Calculated properties

Formula  Space group  System  Method  Remark  Result
Hf2Zr2N3  Cm  S substituting for N (site 3 of 6), 1 in 18  PBEsol  doubtful: the cells may differ in a second way, such as a distortion that only some of them made, so their differences needn't come from the stated change  cell parameter a 5.582 Å; b 3.196 Å; lattice constant c 21.29 Å
MoCuAl10  P-1  neutral Al monovacancy (V_Al) (next to 10 Al, 1 Cu and 1 Mo), 36-atom cell, from the pure elements  PBEsol  -  formation energy 0.41 eV
Zr2PdH2  I4/mmm  -  HSE06  doubtful: it includes the strain energy of another functional's geometry  formation energy -0.63 eV atom⁻¹
Ti3In3Al2  -  (10-10) slab, about 13 Å thick (on the ordered crystal's own axes), with Rh for the outermost Al  PBEsol  doubtful: the average over energy may be far from the value at the Fermi level itself, and can even change the other way  electronic DOS in a window of about ±0.2 eV centered on the Fermi energy 0.808 states/eV per atom
Ga4Al4Te3Se5  P3m1  neutral Te vacancy (site 2 of 3), 48-atom cell, from the pure elements  rev-vdW-DF2  doubtful: it includes the strain energy of another functional's geometry  formation energy 1.45 eV
K2Li2SeTe  P4mm  substitutional Bi on the Te site (Bi_Te), 1 in 4  r2SCAN+D3(BJ)  -  calculated maximum bandgap in the neighbourhood of the Fermi energy 1.902 eV; calculated energy gap between occupied and unoccupied states 0.000 eV
ZrTa2Si2  P4/mbm  substitutional Ti on the Zr site (Ti_Zr), 1 in 6  r2SCAN  -  electronic DOS in a window of about ±0.4 eV centered on the Fermi energy 0.295 states/eV per atom
BaIr2Ga9  P6/mmm  neutral Ir vacancy, 24-atom cell, from the pure elements  PBEsol  -  formation energy 1.83 eV